Simulation summary

- OH-terminated α-cristobalite SiO2(101) bearing 4.9 single Si–OH groups per square nanometer, O atom (in C4H12NO3Si; bonded to 2 O) of the adsorbed product of the step O-SiMe2(NMe2)* + O3 → O-SiMe(NMe2)(OOOMe)* (earlier: SiMe2(NMe2)2 binds at O-H and loses NMe2 as HNMe2), θ = 0.61 nm⁻²: r2SCAN ΔSCF on r2SCAN+rVV10 geometries (remark: its lab check passed, but had no case like this; the product may have lower forms; less sure, as electrons probably drifted into a level that the hole pulls down) O 1s core ionization energy (relative to the vacuum level of the surface with no adsorbate, calibrated using one experimental peak) 539.98 eV, oxygen 1s core-electron binding energy shift (ΔCEBE) from the same level in the substrate 2.01 eV, final-state relaxation term in BE(O 1s) − BE(substrate O 1s) -0.76 eV
- Si2N2O (space group Cmc21), Bi on Si's site, charge -2, spin 1/2, about C1 symmetry, nucleus: O with 2 Si at 1.64 Å, 2.82 Å from the atom with the most spin: HSE06 (remark: this charge is never the stable one) principal component of A(¹⁷O) with the smallest absolute value -2.69 MHz, intermediate-magnitude principal value of the ¹⁷O hyperfine tensor -2.85 MHz, oxygen-17 hyperfine interaction tensor eigenvalue farthest from zero -6.85 MHz, core spin-polarisation contribution to A_iso(¹⁷O) 0.89 MHz